{"compound": "polar orthorhombic Hf₀.₅Zr₀.₅O₂ (space group 29) with cation-site La at 6.25% and compensating O vacancies on 1.56% of the O sublattice", "system": "(111) film at -3% biaxial strain, one quasi-random Hf15Zr15La2O63 cell", "method": "LDA", "remark": "not checked against measurements", "unit-cell parameter a [Å]": 5.155, "lattice constant b [Å]": 4.989, "lattice constant c [Å]": 5.044}
{"compound": "pristine Ru(0001)", "system": "triethylaluminium adsorbed, 1.01 nm² cell, gas at 10 Pa", "method": "transition-state theory on optB88-vdW//r2SCAN+rVV10", "remark": "not checked against measurements", "lg θeq for molecular adsorption at 250 °C, with no reactions considered": 0.0}
{"compound": "amorphous HfO₂ film surface with an areal OH density of 6.7/nm²", "system": "reaction O-H* + Hf(NMe2)4 → O-Hf(NMe2)3* + HNMe2 (Hf(NMe2)4 = tetrakis(dimethylamido)hafnium) at a full inhibitor layer of methoxytrimethylsilane (bound by SiMe3(OMe) + H* → SiC3H9* + CH4O; 2.5 per nm²), less one molecule per cell,, 1.19 nm² cell, gas at 10 Pa", "method": "transition-state theory on ωB97M-V//r2SCAN+rVV10", "remark": "not checked against measurements; from a constrained structure, not a true saddle; one patch of a glass that a learned potential made; with estimated vibrations", "common logarithm of the forward reaction rate coefficient (per second, from the adsorbed state) at 250 °C": 12.2, "decadic logarithm of the reverse reaction rate constant, k in s⁻¹, at 250 °C": 9.6, "log10 of the reactive sticking coefficient at 250 °C": 0.0}
{"compound": "aqueous [CdF₃(OH)]²⁻ ion", "system": "tetrahedral, singlet", "method": "ωB97M-V/SMD//B3LYP-D4 with no outer waters", "intrinsic atomic orbital (IAO) charge of the Cd atom [e]": 1.58, "IAO atomic charge averaged over the F ligands [e]": -0.91, "net charge of the coordinated OH group in the intrinsic atomic orbital basis [e]": -0.85, "highest IAO charge on any H atom [e]": 0.366}
{"compound": "surface reaction SiH₂F₂* → SiH₂F* + F* on the Si-terminated PtSi(011) surface (axes b < a < c)", "method": "harmonic transition-state theory on optB88-vdW//rev-vdW-DF2", "remark": "the same calculation in rev-vdW-DF2 missed its lab check on barriers", "lg(k_fwd/s⁻¹) at 200 °C": 3.9, "lg(k_fwd/s⁻¹) at 300 °C": 5.2, "lg(k_fwd/s⁻¹) at 400 °C": 6.1, "log10 of the backward rate constant in site⁻¹ s⁻¹ at 300 °C and unit coverages": -3.0, "log10 of the reaction probability per gas-surface collision at 300 °C": -7.4}
{"compound": "(001) face of silicon (2×1 structure, rest of the surface covered with H)", "system": "band of the antisymmetric deformation of SiH3 bonded to Ge (2 modes per cell) at the reacting site after the step SiH3Cl(g) → SiH3* + Cl* (at neighbouring atoms of two dimers in one row (bare Ge and bare Ge)), 2.4 nm² cell", "method": "rev-vdW-DF2", "remark": "the product may have lower forms", "intensity-weighted harmonic frequency ΣI_iω_i/ΣI_i [cm^-1]": 903}
{"compound": "gas-phase ligand-exchange reaction AlH(CH₃)₂ + BH₃ → AlH₂(CH₃) + BH₂CH₃", "method": "ωB97X-D3(BJ)", "length of the newly formed Al–H bond in the first product [Å]": 1.59, "BO_Mayer(Al–H) of the new bond in product 1": 0.95, "q_Hirshfeld(Al) in product 1 [e]": 0.52, "interatomic distance R(B-C) of the newly created bond in the second product [Å]": 1.56, "Mayer bond order of the new B-C bond in the second product": 1.16, "q_Hirshfeld(B) in product 2 [e]": 0.18}
{"compound": "4H-SiC", "space_group": "P6₃mc", "system": "boron interstitial (Bᵢ), 4H polytype, charge +2, spin 1/2, about C3v symmetry, nucleus: C with 1 B at 1.67 Å and 4 Si at 1.94 to 2.02 Å, 1.67 Å from the atom with the most spin, mean of 3 alike", "method": "HSE06", "isotropic HFCC for ¹³C [MHz]": 2.60, "dipolar ¹³C hyperfine coupling constant T (A∥ = a_iso + 2T) [MHz]": 4.52, "net spin within the atom's Voronoi cell [electrons]": 0.046, "site-projected net spin of p character (PAW sphere) [electrons]": 0.014}
{"compound": "the gas-phase reaction [Ba(OH)2]2 → 2 Ba(OH)2", "method": "a collision-limit estimate on CCSD(T)//PBE0-D3(BJ)", "remark": "not checked against measurements", "log10 of an upper bound on the high-pressure rate constant in s⁻¹ at 200 °C": -6.8, "log10 of an upper bound on the high-pressure rate constant in s⁻¹ at 300 °C": -2.6, "log10 of an upper bound on the high-pressure rate constant in s⁻¹ at 400 °C": 0.3}
{"compound": "interstitial Cl in amorphous InGaZnO₄ (cooling rate of 3 × 10¹² K/s)", "system": "charge -1, as a chloride ion, with Cl bonded to Zn at 2.56 Å, In at 2.62 Å, In at 3.00 Å", "method": "r2SCAN", "remark": "a learned potential made the glass", "highest local vibrational mode frequency of the defect (harmonic, frozen host) [cm^-1]": 244, "Bader charge of that Cl [e]": -0.70}
{"compound": "hydroxylated m-ZrO₂(1̄11) with 4.5 × 10¹⁴ bridging OH/cm²", "system": "reaction MoCl5 → MoCl4* + Cl* at a full inhibitor layer of acetylacetone (enol) (bound by Hacac + OH* → C5H7O2* + H2O; 3.0 per nm²), 1.33 nm² cell", "method": "HSE06-D3(BJ)//r2SCAN+rVV10", "remark": "not checked against measurements; an unconfirmed saddle", "energy of the transition state with respect to the separated reactants [eV]": -0.20, "transition-state destabilization by the inhibitor (positive if raised), inhibited minus uninhibited surface at their respective best sites [eV]": 3.22}
{"compound": "RhCl₂* → RhCl* + Cl* on Rh(111) precovered with 15.9 Si/nm²", "system": "1.01 nm² cell", "method": "r2SCAN+rVV10//rev-vdW-DF2", "remark": "the same calculation in rev-vdW-DF2 missed its lab check on clean surfaces' barriers; a bond is so stretched that an adsorbate may be little more than its pieces; the slab's lower magnetic state isn't used", "forward activation barrier from the adsorbed reactant [eV]": 0.45}